| Compound | Case | Theory | Remark | Free-surface segregation energy, ΔE_seg^FS, relative to substitutional solute in bulk Cu, for the lowest-energy site on either fracture surface (negative = segregation favored) [eV] |
|---|---|---|---|---|
| Sc segregated at the Σ3 (111)[1-10] symmetric tilt grain boundary in fcc Cu | 1 solute atom per 0.66 nm² | r²SCAN | not checked against measurements | -0.55 |